Simulation summary

r2SCAN+rVV10 gives the reaction SiHCl3 → SiHCl2* + Cl* (with one of the surface's OH pulled off it and onto the Si, so that the unit has no bond to the surface) on amorphous Al2O3 film surface with an areal OH density of 7.2/nm² (1.11 nm² cell) (remark: one patch of a glass that a learned potential made; other bonds change too; the slab has a lower form) a Bader charge of the reacting Al atom at the transition state of 2.60 e, a Bader charge of the reacting O atom at the transition state of -1.52 e, a Bader charge of the reacting Si atom at the transition state of 3.01 e and a Bader charge of the reacting Cl atom at the transition state of -0.76 e.